First-principles data

Compound, Case, Functional, Remark, Result
gaseous InOF, name: fluorooxoindium, binary-encounter-Bethe (BEB) theory on Hartree-Fock orbitals with an ωB97M-V threshold, not checked against measurements, maximum total electron-impact ionization cross section 6.78 Å²; electron energy at the peak of the ionisation cross section 96 eV
gaseous Mg(NH2)(NEtMe), name: amido(ethylmethylamido)magnesium, binary-encounter-Bethe (BEB) theory on Hartree-Fock orbitals with an ωB97M-V threshold, not checked against measurements, maximum total electron-impact ionization cross section 16.1 Å²; electron energy at the peak of the ionisation cross section 72 eV
gaseous Ge(O)H, name: hydridooxogermanium, binary-encounter-Bethe (BEB) theory on Hartree-Fock orbitals with an ωB97M-V threshold, its ionization threshold is unsure, maximum total electron-impact ionization cross section 4.92 Å²
gaseous RuCpH(CO)2, name: dicarbonyl(cyclopentadienyl)hydridoruthenium, binary-encounter-Bethe (BEB) theory on Hartree-Fock orbitals with an ωB97M-V threshold, not checked against measurements; Hartree-Fock's electronic state may differ from DFT's, maximum total electron-impact ionization cross section 20.4 Å²; electron energy at the peak of the ionisation cross section 82 eV
gaseous Te(NCO)2, name: bis(isocyanato)tellurium, binary-encounter-Bethe (BEB) theory on Hartree-Fock orbitals with an ωB97M-V threshold, not checked against measurements, maximum total electron-impact ionization cross section 12.0 Å²; electron energy at the peak of the ionisation cross section 83 eV
gaseous AlMe2(iPr), name: isopropyldimethylaluminium, binary-encounter-Bethe (BEB) theory on Hartree-Fock orbitals with an ωB97M-V threshold, not checked against measurements, maximum total electron-impact ionization cross section 17.5 Å²; electron energy at the peak of the ionisation cross section 70 eV
gaseous RuBr2(CO)2, name: dibromodicarbonylruthenium, binary-encounter-Bethe (BEB) theory on Hartree-Fock orbitals with an ωB97M-V threshold, not checked against measurements; Hartree-Fock's electronic state may differ from DFT's, maximum total electron-impact ionization cross section 17.1 Å²; electron energy at the peak of the ionisation cross section 74 eV
gaseous GaH2F, name: fluorodihydridogallium, binary-encounter-Bethe (BEB) theory on Hartree-Fock orbitals with an ωB97M-V threshold, not checked against measurements, maximum total electron-impact ionization cross section 4.48 Å²; electron energy at the peak of the ionisation cross section 94 eV
gaseous WSCl4, name: tetrachlorosulfidotungsten, binary-encounter-Bethe (BEB) theory on Hartree-Fock orbitals with an ωB97M-V threshold, not checked against measurements; Hartree-Fock's electronic state may differ from DFT's, maximum total electron-impact ionization cross section 19.0 Å²; electron energy at the peak of the ionisation cross section 71 eV
gaseous GaMe2(NEt2), name: (diethylamido)dimethylgallium, binary-encounter-Bethe (BEB) theory on Hartree-Fock orbitals with an ωB97M-V threshold, not checked against measurements, maximum total electron-impact ionization cross section 22.0 Å²; electron energy at the peak of the ionisation cross section 75 eV
gaseous SiCl4(NHMe2), name: tetrachloro(dimethylamine)silicon, binary-encounter-Bethe (BEB) theory on Hartree-Fock orbitals with an ωB97M-V threshold, not checked against measurements, maximum total electron-impact ionization cross section 22.5 Å²; electron energy at the peak of the ionisation cross section 72 eV
gaseous BMe(OtBu), name: (tert-butoxo)(methyl)boron, binary-encounter-Bethe (BEB) theory on Hartree-Fock orbitals with an ωB97M-V threshold, not checked against measurements, maximum total electron-impact ionization cross section 16.5 Å²; electron energy at the peak of the ionisation cross section 77 eV
gaseous Zn(NCO), name: (isocyanato)zinc, binary-encounter-Bethe (BEB) theory on Hartree-Fock orbitals with an ωB97M-V threshold, not checked against measurements, maximum total electron-impact ionization cross section 7.05 Å²; electron energy at the peak of the ionisation cross section 90 eV
gaseous GaCl2Br, name: bromodichlorogallium, binary-encounter-Bethe (BEB) theory on Hartree-Fock orbitals with an ωB97M-V threshold, not checked against measurements, maximum total electron-impact ionization cross section 12.1 Å²; electron energy at the peak of the ionisation cross section 70 eV
gaseous Et2S2, name: diethyl disulfide, binary-encounter-Bethe (BEB) theory on Hartree-Fock orbitals with an ωB97M-V threshold, -, maximum total electron-impact ionization cross section 18.2 Å²
gaseous VCl3(OEt), name: trichloro(ethoxo)vanadium, binary-encounter-Bethe (BEB) theory on Hartree-Fock orbitals with an ωB97M-V threshold, not checked against measurements; Hartree-Fock's electronic state may differ from DFT's, maximum total electron-impact ionization cross section 18.0 Å²; electron energy at the peak of the ionisation cross section 78 eV
gaseous LuI3, name: lutetium triiodide, binary-encounter-Bethe (BEB) theory on Hartree-Fock orbitals with an ωB97M-V threshold, not checked against measurements; Hartree-Fock's electronic state may differ from DFT's, maximum total electron-impact ionization cross section 18.8 Å²; electron energy at the peak of the ionisation cross section 56 eV
gaseous SiCl2(SMe), name: dichloro(methanethiolato)silicon, binary-encounter-Bethe (BEB) theory on Hartree-Fock orbitals with an ωB97M-V threshold, not checked against measurements, maximum total electron-impact ionization cross section 15.3 Å²; electron energy at the peak of the ionisation cross section 68 eV
gaseous CoCp(CO)(NH3), name: ammine(carbonyl)(cyclopentadienyl)cobalt, binary-encounter-Bethe (BEB) theory on Hartree-Fock orbitals with an ωB97M-V threshold, not checked against measurements; Hartree-Fock's electronic state may differ from DFT's; a ground state's spin is unsure, maximum total electron-impact ionization cross section 19.3 Å²; electron energy at the peak of the ionisation cross section 82 eV
gaseous SiMe3(NHMe), name: trimethyl(methylamino)silane, binary-encounter-Bethe (BEB) theory on Hartree-Fock orbitals with an ωB97M-V threshold, not checked against measurements, maximum total electron-impact ionization cross section 17.1 Å²; electron energy at the peak of the ionisation cross section 73 eV
gaseous SnF3Br, name: bromotrifluorotin, binary-encounter-Bethe (BEB) theory on Hartree-Fock orbitals with an ωB97M-V threshold, not checked against measurements, maximum total electron-impact ionization cross section 8.78 Å²; electron energy at the peak of the ionisation cross section 90 eV
gaseous GaCl2(AsH3), name: (arsine)dichlorogallium, binary-encounter-Bethe (BEB) theory on Hartree-Fock orbitals with an ωB97M-V threshold, not checked against measurements, maximum total electron-impact ionization cross section 14.1 Å²; electron energy at the peak of the ionisation cross section 66 eV
gaseous Sn(SiH3)3, name: tris(silyl)tin, binary-encounter-Bethe (BEB) theory on Hartree-Fock orbitals with an ωB97M-V threshold, not checked against measurements, maximum total electron-impact ionization cross section 17.8 Å²; electron energy at the peak of the ionisation cross section 56 eV
gaseous Ti(MeCp)I3, name: triiodo(methylcyclopentadienyl)titanium, binary-encounter-Bethe (BEB) theory on Hartree-Fock orbitals with an ωB97M-V threshold, not checked against measurements; Hartree-Fock's electronic state may differ from DFT's, maximum total electron-impact ionization cross section 31.2 Å²; electron energy at the peak of the ionisation cross section 63 eV
gaseous GeCpCl3, name: trichloro(cyclopentadienyl)germane, binary-encounter-Bethe (BEB) theory on Hartree-Fock orbitals with an ωB97M-V threshold, not checked against measurements, maximum total electron-impact ionization cross section 21.9 Å²; electron energy at the peak of the ionisation cross section 72 eV
gaseous MnH2, name: manganese dihydride, binary-encounter-Bethe (BEB) theory on Hartree-Fock orbitals with an ωB97M-V threshold, not checked against measurements; Hartree-Fock's electronic state may differ from DFT's, maximum total electron-impact ionization cross section 4.58 Å²; electron energy at the peak of the ionisation cross section 62 eV
gaseous Co(SiCl3)(CO)4, name: tetracarbonyl(trichlorosilyl)cobalt, binary-encounter-Bethe (BEB) theory on Hartree-Fock orbitals with an ωB97M-V threshold, not checked against measurements; its ionization threshold is unsure; Hartree-Fock's electronic state may differ from DFT's, maximum total electron-impact ionization cross section 22.9 Å²; electron energy at the peak of the ionisation cross section 90 eV
gaseous NiPr, name: isopropylnitrene, binary-encounter-Bethe (BEB) theory on Hartree-Fock orbitals with an ωB97M-V threshold, -, maximum total electron-impact ionization cross section 9.41 Å²
gaseous SO2F, name: fluorodioxosulfur, binary-encounter-Bethe (BEB) theory on Hartree-Fock orbitals with an ωB97M-V threshold, not checked against measurements, maximum total electron-impact ionization cross section 5.58 Å²; electron energy at the peak of the ionisation cross section 108 eV
gaseous MoH(CO)4, name: tetracarbonylhydridomolybdenum, binary-encounter-Bethe (BEB) theory on Hartree-Fock orbitals with an ωB97M-V threshold, not checked against measurements; its ionization threshold is unsure; Hartree-Fock's electronic state may differ from DFT's, maximum total electron-impact ionization cross section 15.8 Å²; electron energy at the peak of the ionisation cross section 88 eV
gaseous SeH(OEt), name: ethoxohydridoselenium, binary-encounter-Bethe (BEB) theory on Hartree-Fock orbitals with an ωB97M-V threshold, not checked against measurements, maximum total electron-impact ionization cross section 11.0 Å²; electron energy at the peak of the ionisation cross section 74 eV
gaseous SnCl3(OMe), name: trichloro(methoxo)tin, binary-encounter-Bethe (BEB) theory on Hartree-Fock orbitals with an ωB97M-V threshold, not checked against measurements, maximum total electron-impact ionization cross section 16.2 Å²; electron energy at the peak of the ionisation cross section 74 eV